DFT results

| crystal | symmetry | system | functional | remark | result |
|---|---|---|---|---|---|
| Al2Ga2Sr3 | C2/m, #12 | Al-site Zn, substitution level 1/8 | DFT-HSE06 | - | density of states within about 0.4 eV of the Fermi level 0.495 states/eV per atom |
| As3Ga3In2Sb2 (010) surface | Cm, #8 | slab thickness = 6.4 Å | DFT-r2SCAN | - | ionization potential 5.00 eV |
| CoIrZnZr (110) surface | F-43m, #216 | slab thickness = 8.7 Å | DFT-HSE06 | - | computed band gap 0.00 eV |
| Cd2Hg3Te5 | Cm, #8 | neutral vacant Cd site, 30 atoms per supercell, pure elements as reference | BLYP | doubtful: it includes the strain energy of another functional's geometry | formation energy 1.41 eV |
| Se3TaTeW | P3m1, #156 | Ta-site Nb (next to 3 Se and 3 Te), substitution level 1/8 | r²SCAN+SOC | doubtful: the cells may differ in a second way, such as a distortion that only some of them made, so their differences needn't come from the stated change | density of states within about 0.4 eV of the Fermi level 0.350 states/eV per atom |
| AlGaIn4Sb6 | P3m1, #156 | - | SCAN+rVV10 | - | formation energy -0.14 eV per atom |
| Ce4N2Se3 | C2/c | - | DFT-PBEsol | - | density of states within about 0.4 eV of the Fermi level 2.917 states/eV per atom; spin polarisation near the Fermi level 65.86 %; largest spin moment on one atom 0.665 μB |
| BeNaP (101) surface | P4/nmm, #129 | slab thickness = 13.0 Å | DFT-PBEsol | - | ionization potential 4.40 eV |
| IrLa6O12 | R-3, #148 | neutral vacant O site (next to 4 La), simulation box of 38 atoms | r²SCAN+D3(BJ)-ATM | - | net spin moment of the cell 4 μB; largest spin moment on one atom 1.017 μB |
| BeS2Zn (100) surface | Pna21, #33 | slab thickness = 12.4 Å | HISS | - | computed smallest direct gap 4.840 eV |
| GaLaNi (11-20) surface | P63/mmc, #194 | slab thickness = 8.5 Å | HSEsol | - | density of states within about 0.2 eV of the Fermi level 0.600 states/eV per atom |
| Sc3GaAl2P6 | C222 | - | DFT-r2SCAN | doubtful: the gap is so narrow that the bands may be inverted | mean electron effective mass 0.63 electron masses |
| FeCo6P4 | P-6m2 | - | mBEEF | not the ground state | density of states within about 0.4 eV of the Fermi level 0.499 states/eV per atom; spin polarisation near the Fermi level -34.02 %; largest spin moment on one atom 2.961 μB |
| Al3GaS4Se2 | Cm, #8 | - | DFT-r2SCAN | - | mean electron effective mass 0.46 electron masses |
| InZr3 | - | (0001)-oriented slab, with a thickness of about 10 Å | HISS | - | density of states within about 0.2 eV of the Fermi level 1.137 states/eV per atom |
| NbPtSi | Pnma, #62 | - | HISS | - | density of states within about 0.4 eV of the Fermi level 0.394 states/eV per atom |
| GdZnPO | R-3m | (11-20) surface, 7.8 Å film | DFT-PBEsol | - | electron affinity 3.13 eV |
| BCoNi | Fdd2, #43 | Co-site Ga, substitution level 1/8 | DFT-PBEsol | - | density of states within about 0.4 eV of the Fermi level 0.707 states/eV per atom |
| pyrite-type palladium pernitride | - | Pd-site Co, substitution level 1/16 | r²SCAN+rVV10 | doubtful | substitution energy -0.24 eV |
| AgIn8 | I4/mmm | (101) surface, 8.2 Å film | DFT-HSE06 | doubtful: the cells may differ in a second way, such as a distortion that only some of them made, so their differences needn't come from the stated change | work function 3.78 eV |
| In4SbSe3 | I4/mmm, #139 | - | PET-MAD-S 1.6 (machine-learned potential) | - | lowest optical phonon at the zone centre (negative if imaginary) 34.55 cm⁻¹ |
| Ge5Si9C2 | Pmm2 | - | DFT-HSE06 | - | density of states within about 0.4 eV of the Fermi level 0.013 states/eV per atom |
| Ag2Te3 (010) surface | Immm, #71 | slab thickness = 8.7 Å | r²SCAN+D3(BJ) | - | surface energy 0.61 J/m² |
| Sc2Se | P-3m1 | - | WC | - | density of states within about 0.4 eV of the Fermi level 1.161 states/eV per atom |
| Al2In3N5 | R-3m, #166 | neutral vacant In site (site 2 of 2), 40 atoms per supercell, pure elements as reference | DFT (LDA) | doubtful: it includes the strain energy of another functional's geometry | formation energy 4.20 eV |
| As2Ga3InN2 | P3m1, #156 | neutral vacant In site, simulation box of 32 atoms | PBEsol+D3 | doubtful: the moment doesn't fit the electron count, so bands are partly filled on this k-mesh | net spin moment of the cell 0.555 μB; largest spin moment on one atom 0.126 μB |
| D019 SnTi3 | - | Sn-site Mg, substitution level 1/6 | DFT-r2SCAN | - | lattice constant a 5.892 Å; lattice constant c 4.747 Å; mean distance from the doped site to its 12 nearest neighbours 2.934 Å; change in volume per atom 0.069 % |
| Cd2SeTe | I-42d | (110) surface, 6.7 Å film | TASK | - | electron affinity 3.07 eV |
| AgGaSTe (010) surface | Cc, #9 | slab thickness = 12.7 Å | DFT-r2SCAN | - | ionization potential 5.65 eV |
| Ga5PSb4 (010) surface | Imm2, #44 | slab thickness = 10.6 Å | DFT-PBEsol | - | ionization potential 4.53 eV |
| GaAl4As4Sb | C2 | - | DFT-r2SCAN | - | mean electron effective mass 0.19 electron masses |
| Nb2W4Mo3 | P-3m1 | (10-10) surface, 7.8 Å film | DFT-r2SCAN | - | mean distance to the nearest neighbour 2.623 Å; distance between the film's outermost nuclei 6.398 Å; shortest distance between two atoms 2.546 Å |